Within r2SCAN+rVV10, neutral lithium on the osmium site in monoclinic LiOsCl6 [C2/m, no. 12] (periodic cell with 32 atoms) is found to have a total magnetic moment per cell of 1 μB and a maximum site-projected spin moment of 1.730 μB.
Within r2SCAN+D4, lutetium incorporated on the barium sublattice in triclinic BaCuP2O7 [P-1, no. 2] (1 out of 4) is found to have a total magnetic moment per cell of 3 μB and a maximum site-projected spin moment of 0.651 μB.
Cu substituting for Mn in CsLiMnTe2 [I-4m2] (1 in 5) was studied in r2SCAN meta-GGA (remark: not the ground state), where its total magnetic moment per cell equals 19 μB and its maximum site-projected spin moment equals 4.471 μB.
Iridium incorporated on the iodine sublattice in orthorhombic KIO2F2 [Pca2_1, no. 29] (1 out of 4) was studied in DFT (PBEsol) (remark: doubtful: the moment doesn't fit the electron count, so bands are partly filled on this k-mesh), where its total magnetic moment per cell equals 0.667 μB and its maximum site-projected spin moment equals 0.260 μB.
Within DFT-LDA, molybdenum incorporated on the calcium sublattice in monoclinic CaAl2O4 [P2_1/m, no. 11] (1 out of 4) is found to have a total magnetic moment per cell of 4 μB and a maximum site-projected spin moment of 3.705 μB.
Molybdenum incorporated on the germanium sublattice in rutile GeO2 [P4_2/mnm, no. 136] (1 out of 8) was studied in DFT (PBEsol) (remark: doubtful: the cell isn't fully relaxed), where its total magnetic moment per cell equals 1.563 μB and its maximum site-projected spin moment equals 0.875 μB.
Within BEEF-vdW, nickel incorporated on the niobium sublattice in layered LiNbO2 (1 out of 8) (remark: doubtful: the moment doesn't fit the electron count, so bands are partly filled on this k-mesh) is found to have a total magnetic moment per cell of 2.876 μB and a maximum site-projected spin moment of 1.061 μB.
Within DFT (PBEsol), nitrogen incorporated on the oxygen sublattice (site 3 of 3) in double perovskite Ca2NiWO6 (1 out of 24) is found to have a total magnetic moment per cell of 7 μB and a maximum site-projected spin moment of 1.542 μB.
A neutral Sb-on-Te antisite (4-fold site) in a sheet of Sb2Te5 (35-atom cell) was studied in DFT-LDA (remark: doubtful: the moment doesn't fit the electron count, so bands are partly filled on this k-mesh), where its total magnetic moment per cell equals 0.657 μB and its maximum site-projected spin moment equals 0.048 μB.
Within SCAN, germanium incorporated on the arsenic sublattice (site 4 of 7) in trigonal ordered In0.75Al0.25As0.875Sb0.125 [P3m1, no. 156] (14.3% Ge-doped) (remark: doubtful) is found to have a total magnetic moment per cell of 0.311 μB and a maximum site-projected spin moment of 0.079 μB.
A neutral germanium monovacancy (site 1 of 2) in orthorhombic ordered Si0.5Ge0.375Sn0.125 [Pmm2, no. 25] (periodic cell with 32 atoms) was studied in DFT (PBEsol) (remark: doubtful), where its total magnetic moment per cell equals 0.345 μB and its maximum site-projected spin moment equals 0.027 μB.
Antimony incorporated on the selenium sublattice in orthorhombic Sr2Fe3O3Se2 [Pbam, no. 55] (1 out of 8) was studied in HSE06 hybrid DFT, where its total magnetic moment per cell equals 47 μB and its maximum site-projected spin moment equals 3.509 μB.
Within r2SCAN meta-GGA, indium incorporated on the lead sublattice in orthorhombic BaPbHf2O6 [Amm2, no. 38] (1 out of 4) is found to have a total magnetic moment per cell of 1 μB and a maximum site-projected spin moment of 0.235 μB.
A neutral Mo vacancy in MoCuAl2 [P4/mmm] (32-atom cell) was studied in r2SCAN meta-GGA (remark: doubtful), where its total magnetic moment per cell equals 3.196 μB.
Iron incorporated on the manganese sublattice in tetragonal Sr2MnS2F2 [P-4m2, no. 115] (1 out of 4) was studied in EV93, where its total magnetic moment per cell equals 0.999 μB and its maximum site-projected spin moment equals 4.134 μB.
Lead incorporated on the silver sublattice in orthorhombic AgCNS (1 out of 8) was studied in r2SCAN meta-GGA, where its total magnetic moment per cell equals 1 μB and its maximum site-projected spin moment equals 0.148 μB.
Copper incorporated on the gallium sublattice (site 2 of 2) in monoclinic Ga2Se3 (1 out of 12) was studied in GAM (remark: doubtful), where its total magnetic moment per cell equals 0.111 μB and its maximum site-projected spin moment equals 0.064 μB.
Bismuth incorporated on the tellurium sublattice (site 3 of 3) in trigonal ordered Mg0.5Zn0.5S0.625Te0.375 [P3m1, no. 156] (1 out of 9) was studied in r2SCAN meta-GGA (remark: doubtful: the moment doesn't fit the electron count, so bands are partly filled on this k-mesh), where its total magnetic moment per cell equals 0.750 μB and its maximum site-projected spin moment equals 0.182 μB.
Vanadium incorporated on the silicon sublattice in hafnon (HfSiO4) (1 out of 8) was studied in r2SCAN+rVV10, where its total magnetic moment per cell equals 1 μB and its maximum site-projected spin moment equals 0.766 μB.
Within AM05, selenium incorporated on the bromine sublattice in tetragonal Rb2PtBr2I4 [I4/mmm, no. 139] (1 out of 8) is found to have a total magnetic moment per cell of 1 μB and a maximum site-projected spin moment of 0.457 μB.
Phosphorus incorporated on the oxygen sublattice (5-fold site) in orthorhombic SrSnO3 [Pnma, no. 62] (1 out of 24) was studied in DFT (PBEsol), where its total magnetic moment per cell equals 1 μB and its maximum site-projected spin moment equals 0.444 μB.
Within RS-DDH, a neutral zirconium interstitial in trigonal ordered Hf0.8Zr0.2S0.4Se1.6 [P3m1, no. 156] (periodic cell with 45 atoms) (remark: doubtful: the moment doesn't fit the electron count, so bands are partly filled on this k-mesh) is found to have a total magnetic moment per cell of 1 μB and a maximum site-projected spin moment of 0.196 μB.
Within SOGGA, a neutral In vacancy (site 1 of 2) in CdIn2GeO6 [R3] (40-atom cell) is found to have a total magnetic moment per cell of 2.999 μB and a maximum site-projected spin moment of 0.454 μB.
Within r2SCAN+rVV10, As substituting for Se (site 1 of 2) in SrCa5Se6 [C2/m] (1 in 18) is found to have a total magnetic moment per cell of 1 μB.
Within DFT (PBEsol), arsenic incorporated on the tellurium sublattice (site 1 of 2) in trigonal ordered ZnS0.375Se0.375Te0.25 [P3m1, no. 156] (1 out of 6) (remark: doubtful) is found to have a total magnetic moment per cell of 0.158 μB and a maximum site-projected spin moment of 0.031 μB.
Within TM, a neutral Cd vacancy (site 7 of 7) in Cd7HgS7Se [R3m] (48-atom cell) (remark: doubtful: the moment doesn't fit the electron count, so bands are partly filled on this k-mesh) is found to have a total magnetic moment per cell of 1.322 μB and a maximum site-projected spin moment of 0.153 μB.
Cu substituting for Si in ilmenite-type ZnSiO3 [R-3] (1 in 8) was studied in HSE06 hybrid DFT, where its total magnetic moment per cell equals 1 μB and its maximum site-projected spin moment equals 0.796 μB.
Within rVV10, a neutral selenium monovacancy (site 3 of 7) in trigonal Hf3SnSSe7 [P3m1, no. 156] (periodic cell with 36 atoms) (remark: doubtful: the moment doesn't fit the electron count, so bands are partly filled on this k-mesh) is found to have a total magnetic moment per cell of 1.744 μB and a maximum site-projected spin moment of 0.250 μB.
V substituting for Sn in ZnSnSb2 [I-42d] (1 in 8) was studied in DFT (PBEsol) (remark: doubtful: the moment doesn't fit the electron count, so bands are partly filled on this k-mesh), where its total magnetic moment per cell equals 1.497 μB and its maximum site-projected spin moment equals 1.667 μB.
Within optB88-vdW+U, vanadium incorporated on the zinc sublattice in chalcopyrite ZnSnAs2 [I-42d, no. 122] (1 out of 8) is found to have a total magnetic moment per cell of 2.918 μB and a maximum site-projected spin moment of 2.450 μB.
Arsenic incorporated on the selenium sublattice (next to 1 La, 3 Na and 2 Y) in monoclinic Na2LaYSe4 [P2/m, no. 10] (1 out of 16) was studied in DFT (PBEsol), where its total magnetic moment per cell equals 1 μB and its maximum site-projected spin moment equals 0.444 μB.
Cobalt incorporated on the aluminum sublattice in orthorhombic Gd3AlO [C222, no. 21] (1 out of 6) was studied in HSE06 hybrid DFT, where its total magnetic moment per cell equals 1.754 μB and its maximum site-projected spin moment equals 7.096 μB.